Crystal & Symmetry & Functional & ω$_{p}$ [eV] & ⟨v_F²⟩^(1/2) [×10⁶ m/s] & Spin-summed density of states at the Fermi energy [per eV per atom] & λ & Transport electron-phonon coupling constant & Phonon energy at which the cumulative transport electron-phonon coupling reaches half its total [meV] \\
\hline
InZr$_{3}$N$_{2}$ & #194 & DFT-r2SCAN & 2.7 & 0.29 & 0.50 & 0.69 & 0.71 & 22 \\
Rh$_{3}$Te$_{8}$ & #148 & PBEsol + SOC & 2.5 & 0.40 & 0.35 & 0.40 & 0.43 & 12 \\
Hf$_{6}$RhSb$_{2}$ & #189 & DFT-r2SCAN & 3.5 & 0.45 & 0.50 & 0.38 & 0.47 & 11 \\
CuCo$_{2}$S$_{4}$ & #227 & DFT-r2SCAN & 2.6 & 0.24 & 0.63 & 0.53 & 0.55 & 25 \\